{"compound": "F on O's site in amorphous InGaZnO4", "system": "at an O site originally bonded to Ga at 1.86 Å, In at 2.17 Å, Zn at 2.18 Å, Zn at 2.19 Å, Fermi level at the conduction band minimum, against ½F2 and ½O2", "method": "HSE06 (relaxed in HSE06)", "remark": "a learned potential made the glass; not checked against measurements; one site in one model", "defect formation energy, q = -1 [eV]": 0.23}
{"compound": "O vacancy holding two H in amorphous Ga2O3", "system": "mean over sites, Fermi level at the conduction band minimum, against ½O2 and ½H2", "method": "r²SCAN", "remark": "a learned potential made the glass; not checked against measurements", "defect formation energy, q = +2 [eV]": 4.49, "defect formation energy, q = 0 [eV]": 4.54}
{"compound": "CCCC adsorbed on the Ru (10-15) facet", "method": "r2SCAN+rVV10//rev-vdW-DF2", "remark": "the same calculation in rev-vdW-DF2 missed its lab check", "ΔEf [CH4(g)/H2(g) reference] [eV]": 5.51}
{"compound": "CH3CH2CH adsorbed on Rh(111)", "method": "RPBE//rev-vdW-DF2", "remark": "the same calculation in rev-vdW-DF2 missed its lab check; some starts fell apart, so it may be short-lived", "ΔEf [CH4(g)/H2(g) reference] [eV]": 2.69}
{"compound": "CCHCHCH(O)CC adsorbed on the Mo (321) facet", "method": "r2SCAN+rVV10//rev-vdW-DF2", "remark": "the same calculation in rev-vdW-DF2 missed its lab check", "E_form (ref. CH4(g), H2O(g), H2(g)) [eV]": 5.16}
{"compound": "SiN adsorbed on Co/Si-terminated CoSi(100)", "method": "r2SCAN+rVV10//rev-vdW-DF2", "remark": "the same calculation in rev-vdW-DF2 missed its lab check; the slab's lower magnetic state isn't used", "E_form (ref. NH3(g), SiH4(g), H2(g)) [eV]": 0.06}
{"compound": "CH3CH(CH3)N adsorbed on the (010) surface of NiSi with mixed Ni/Si termination (lattice parameters b < a < c)", "method": "rev-vdW-DF2", "remark": "this method missed its lab check", "E_form (ref. CH4(g), NH3(g), H2(g)) [eV]": 0.91}
{"compound": "TiCl2 on Al-terminated gamma-TiAl(110)", "method": "rev-vdW-DF2", "remark": "this method missed its lab check", "formation energy w.r.t. Ti(s) + HCl(g) + H2(g) [eV]": -3.77}
{"compound": "Ir(CO)2 adsorbed on the Ir (111) facet", "method": "rev-vdW-DF2", "remark": "this method missed its lab check", "ΔE_form (ref. Ir(s), CH4(g), H2O(g), H2(g)) [eV]": 2.91}
{"compound": "CH3N adsorbate on Al3Ti(110), Al-terminated", "method": "rev-vdW-DF2", "remark": "this method missed its lab check", "E_form (ref. CH4(g), NH3(g), H2(g)) [eV]": -0.14}
{"compound": "amorphous indium gallium zinc oxide (In:Ga:Zn = 2:3:1 in atomic ratio) with interstitial oxygen", "system": "at a site where it rests at charge 0 as a peroxide ion, with O bonded to Ga at 2.11 Å, In at 2.20 Å, In at 2.54 Å, and O bonded to Ga at 2.16 Å, In at 2.17 Å, In at 2.48 Å, Fermi level at the conduction band minimum, against ½O2", "method": "DD-PBE0", "remark": "a learned potential made the glass; not checked against measurements, and a related check on crystals missed; a single hole may be bound too weakly; one site in one model; includes a lasting rearrangement of the glass; a lower form of another sort isn't counted", "defect formation energy, q = -1 [eV]": -0.29}
{"compound": "substitutional N at the O site in a-InGaZnO with In:Ga:Zn = 5:1:3", "system": "at an O site originally bonded to Zn at 1.91 Å, Zn at 1.99 Å, In at 2.25 Å, Fermi level at the conduction band minimum, against ½N2 and ½O2", "method": "HSE06", "remark": "a learned potential made the glass; not checked against measurements, and a related check on crystals missed; a single hole may be bound too weakly; one site in one model", "defect formation energy, q = 0 [eV]": 4.67}